Calculated properties

Within B1WC, rhombohedral CdMgO₂ [No. 160] ((0001) plane strained biaxially by +3.6%, remaining dimensions unchanged) is found to have a calculated bandgap of 1.95 eV.

trigonal Cu₂PbSrAs₂ [No. 164] was studied in HSE, where its bulk modulus equals 64 GPa.

Within B3LYP, half-Heusler SnAlLi is found to have a calculated smallest direct gap of 2.115 eV.

Within CHGNet 0.3.0 (machine-learned potential), NaLiCuPS4 [I-4] (-1.6% biaxial strain in the (001) plane) is found to have a mean atomic volume of 20.3 Å^3/atom.

tetragonal TlCs₄Br₅ [No. 79] (+1% (001) biaxial strain) was studied in GGA-PBEsol, where its mean atomic volume equals 45.1 Å^3/atom.

monoclinic Ta₂Ti₂CrVC₆ [No. 5] was studied in r²SCAN (remark: doubtful), where its ρ equals 8.600 g/cm^3, its mean nearest-neighbour distance equals 2.149 Å, its lattice parameter along the a axis equals 5.317 Å, its lattice parameter b equals 9.160 Å, its c equals 5.318 Å and its angle β between the conventional lattice vectors a and c equals 109.4 deg.

Experiment gives TiSe (P63/mmc) a = 3.572, c = 6.205 Å (NiAs type). Within GGA-PBEsol, hexagonal titanium monoselenide (TiSe) [No. 194] is found to have a lattice parameter along the a axis of 3.357 Å, a c of 6.755 Å, a ρ of 6.388 g/cm^3 and a mean nearest-neighbour distance of 2.571 Å.

orthorhombic ZnCdMg₂TeSe₃ [No. 25] was studied in r²SCAN, where its average electron effective mass equals 0.17 m₀.

D019 GaFe₃ (+1.6% (101̄0) biaxial strain) was studied in HSE, where its calculated bandgap equals 0.00 eV.

Within GGA-PBEsol, Fr2KYCl6 [Fm-3m] is found to have a calculated bandgap of 4.92 eV.

rhombohedral BiSr₂SbO₆ [No. 148] (pressure: 4 GPa) was studied in r²SCAN, where its lattice parameter along the a axis equals 5.958 Å, its c equals 14.03 Å, its ρ equals 6.952 g/cm^3, its mean nearest-neighbour distance equals 2.114 Å, its shortest Bi nearest-neighbour distance equals 2.306 Å and its largest Bi–ligand distance in the first coordination shell equals 2.306 Å.

Within HSE, tetragonal AuPt₂Mo [No. 123] is found to have a density of electronic states g(E) within roughly 0.2 eV on either side of the Fermi level of 0.436 states/eV per atom, a mean magnitude of the group velocity on the Fermi surface of 6.213 10⁵ m/s, a Hill shear modulus of 81.38 GPa, a Young's modulus (Voigt–Reuss–Hill average) of 218.4 GPa, an elastic modulus C11 of 377.1 GPa and an elastic modulus C12 of 133.2 GPa.